Computed values

Crystal  Symmetry  System  Functional  Remark  Result
α-quartz SiO$_2$  -  F substituting for O  DD-RSH-CAM  -  r$_{min}$(F–Si), charge state q = +1 1.71 Å; F off-site displacement, q = +1 0.13 Å; r$_{min}$(F–Si), charge state q = -1 1.66 Å; F off-site displacement, q = -1 1.57 Å
Sc$_3$Ni$_2$Si$_3$  No. 63  r2SCAN-optimized geometry with lattice parameters a < b < c  HSE06  -  average Fermi velocity 5.06 ×10⁵ m/s
gas-phase reaction HfCl4 + H2S → HfCl3(SH) + HCl  -  -  ωB97M-V//PBE0-D3(BJ)  not checked against measurements; the barrier from the reactants' complex may be much higher  enthalpy of activation, ΔH‡, at T = 298 K for a single step, with separated reactants as the zero of enthalpy 67.8 kJ/mol; single-step activation free energy from separated reactants at 298 K and 1 bar 108 kJ/mol; single-step activation free energy from separated reactants at 500 K and 1 bar 135 kJ/mol; single-step activation free energy from separated reactants at 700 K and 1 bar 162 kJ/mol
single gas-phase pair of neutral Li and Ag atoms  -  head-on impact, CM-frame energies, lowest electronic state obtained  scalar-relativistic CCSD(T)  not checked against measurements  closest-approach distance at 1 eV 1.570 Å; closest-approach distance at 3 eV 1.437 Å; closest-approach distance at 10 eV 1.210 Å; closest-approach distance at 30 eV 0.977 Å; closest-approach distance at 100 eV 0.720 Å; closest-approach distance at 300 eV 0.505 Å